We ran r2SCAN on the point defect Cr<sub>W</sub> in O6 Rh2 W1 (P4<sub>2</sub>/mnm) (on 1 of 4 sublattice sites) and found that its lattice constant a is 4.580 Å, its length of lattice vector c is 9.114 Å, its average distance from the dopant site to its 6 nearest neighbors is 1.937 Å and its volumetric strain based on volume per atom is -1.486 %.
When the point defect Ru<sub>Ir</sub> (site 2 of 3) in Ir2 Ni1 Sc3 (P-3m1) (on 1 of 12 sublattice sites) is calculated with r2SCAN, the ΔE<sub>sub</sub> is 0.7 eV.
When Pb substituting for Sn in Ag2MnSnS4 (I-4) (1 in 4) is calculated with PBEsol, the total spin magnetic moment of the cell is 0.000 μ_B and the max. atomic spin moment m<sub>s</sub> is 3.878 μ_B.
When the point defect Hg<sub>Au</sub> in Au1 Ni1 Pd2 (P4/mmm) (on 1 of 8 sublattice sites) is calculated with AM05, the mean density of states in a window of roughly ±0.4 eV centred on E<sub>F</sub> is 1.166 states/eV per atom, the total spin magnetic moment of the cell is 9.861 μ_B and the max. atomic spin moment m<sub>s</sub> is 0.827 μ_B.
When the neutral point defect Vac<sub>V</sub> (site 2 of 2) in Sb2 Se4 V1 (C2/m) (supercell of 28 atoms) is calculated with PBEsol+DMFT, the largest local d moment surviving at long times in the paramagnet is 3.024 μ_B and the largest unscreened (instantaneous) d-shell local moment is 3.172 μ_B.
We ran rVV10 on the (010) surface of SnGe4Te5 (Cm) (6.3 Å film) and found that its E<sub>vac</sub> − E<sub>VBM</sub> is 4.7 eV.
When Nb4 Ru5 Ta1 (P4/m) is calculated with PET-OMAD-S (machine-learned potential), the mean atomic volume is 16 Å3/atom.
We ran BEEF-vdW on the (10-10) face of Co1 Ir2 Ru3 (P-3m1) (9.2 Å thick layer) (remark: doubtful: it includes the strain energy of another functional's geometry) and found that its specific surface energy is 2.8 J m⁻².
When Cu1 Fe2 Ti3 (P4/mmm) is calculated with LDA, the optical reflectivity at a wavelength of 589 nm is 55.31 %, the index of refraction n for 589 nm light is 4.090, the optical constant k at λ = 589 nm is 3.271, the index of refraction n for 193 nm light is 0.861 and the optical constant k at λ = 193 nm is 2.161.
When Ag2 Mg6 Pt1 (P-3m1) is calculated with HSE06, the mean density of states in a window of roughly ±0.2 eV centred on E<sub>F</sub> is 0.246 states/eV per atom.
When the point defect P<sub>Te</sub> (site 1 of 3) in Hg2 Se1 Te1 (P3m1) (on 1 of 9 sublattice sites) is calculated with r2SCAN, the lattice constant a is 4.480 Å, the length of lattice vector c is 22.00 Å, the average distance from the dopant site to its 4 nearest neighbors is 2.459 Å and the volumetric strain based on volume per atom is -2.208 %.
We ran LDA on Pd2AgSn2 (P-3m1) and found that its mean density of states in a window of roughly ±0.2 eV centred on E<sub>F</sub> is 0.298 states/eV per atom.
When Cu2 Ir3 (R-3m) is calculated with MACE-MPA-0 (machine-learned potential), the heat of formation is 0.1 eV per atom.
When Cd substituting for Cu in CuBC4N4 (P-43m) (1 in 4) is calculated with AM05 (remark: doubtful: it includes the strain energy of another functional's geometry), the ΔE<sub>sub</sub> is 2.2 eV.
We ran vdW-DF-cx on the (0 0 1) face of Bi1 Ge1 Y1 (Cmcm) (12.4 Å thick layer) (remark: doubtful: it includes the strain energy of another functional's geometry) and found that its specific surface energy is 0.9 J m⁻².
When a neutral N vacancy in Y4CNSe2 (P2/m) (32-atom cell) is calculated with PBEsol, the mean density of states in a window of roughly ±0.4 eV centred on E<sub>F</sub> is 0.285 states/eV per atom.
When Ca substituting for Lu in LuCuIn (P31m) (1 in 9) is calculated with MACE-MPA-0 (machine-learned potential), the ΔE<sub>sub</sub> is 0.4 eV.
When a neutral Br vacancy in a sheet of ZrSHBr (48-atom cell) is calculated with HSE06, the calculated occupied-unoccupied gap is 1.130 eV, the total spin magnetic moment of the cell is 1 μ_B and the max. atomic spin moment m<sub>s</sub> is 0.081 μ_B.
We ran optB88-vdW on Ir2 Nb1 Rh1 (P4/mmm) and found that its compression modulus is 295 GPa.
When Mg1 Sb4 Sr4 Zn1 (Cm) is calculated with LDA (remark: doubtful: it includes the strain energy of another functional's geometry), the heat of formation is -0.9 eV per atom.
We ran HSE06 on Hf1 Pd1 Si1 (P2<sub>1</sub>/m) (remark: doubtful: it includes the strain energy of another functional's geometry) and found that its heat of formation is -1.1 eV per atom.
When Ca4 Hf1 O8 Pt1 (P2/m) is calculated with r2SCAN, the compression modulus is 136 GPa.
We ran HSE06 on the point defect As<sub>Se</sub> in a sheet of H2 S2 Se1 Th2 (on 1 of 4 sublattice sites) (remark: doubtful: it includes the strain energy of another functional's geometry) and found that its ΔE<sub>sub</sub> is 2.8 eV.
When Co1 Ni3 Pd4 (P3m1) is calculated with HISS, the calculated E<sub>g</sub> is 0.0 eV.